Task: estimate the MACE-MPA-0 (machine-learned potential) result for GdNiSn4Ge2 (R-3m).
Answer: energy of formation -0.19 eV/atom

Task: estimate the GGA-PBEsol result for YMnOTe₂ (C2/m).
Answer: energy of formation -1.48 eV/atom

Q: What does PBEsol+D3(BJ) give for Cu₂ZnSiS₂Te₂ (C2) (remark: doubtful: it includes the strain energy of another functional's geometry)?
A: The energy of formation is -0.23 eV/atom.

Task: estimate the LDA result for KNaMnCl₆ (P312) (remark: doubtful: it includes the strain energy of another functional's geometry).
Answer: energy of formation -1.45 eV/atom

Task: estimate the PET-OMAD-S (machine-learned potential) result for TaNbPt2Se6Te2 (P3m1) (remark: doubtful: it includes the strain energy of another functional's geometry).
Answer: energy of formation -0.49 eV/atom

Task: estimate the GGA-PBEsol result for Zr₃Ta₅N₈ (Amm2).
Answer: energy of formation -1.46 eV/atom

Task: estimate the SevenNet-l3i5 (machine-learned potential) result for Li₂Ga₃AlIn₂ (Immm).
Answer: energy of formation -0.11 eV/atom

Q: What does PET-OMAD-S (machine-learned potential) give for MgHg₂Be₂Se₅ (I-4m2)?
A: The energy of formation is -0.58 eV/atom.

Task: estimate the rSCAN result for La₂NiCdO₆ (R-3) (remark: doubtful: it includes the strain energy of another functional's geometry).
Answer: energy of formation -2.45 eV/atom

Task: estimate the GGA-PBEsol result for CaLi₂SiTe₄ (I-42m).
Answer: energy of formation -0.77 eV/atom

Q: What does HSE06 give for TiNb₂Pb (P4₂/mmc)?
A: The energy of formation is -0.05 eV/atom.

Task: estimate the r²SCAN result for Cs₂Hg₂Se₃ (C2/m).
Answer: energy of formation -0.78 eV/atom

Q: What does HSE06 give for MoFe₄Au (F-43m) (remark: doubtful: it includes the strain energy of another functional's geometry)?
A: The energy of formation is 0.25 eV/atom.

Task: estimate the LDA result for Ta₂NbSe₄ (Pm) (remark: doubtful: it includes the strain energy of another functional's geometry).
Answer: energy of formation -0.81 eV/atom

Task: estimate the r²SCAN result for Cs2Ag2HfS4 (C222).
Answer: energy of formation -1.25 eV/atom

Q: What does GGA-PBEsol give for Pb₂Zn₂SeTe₃ (Pmm2)?
A: The energy of formation is -0.26 eV/atom.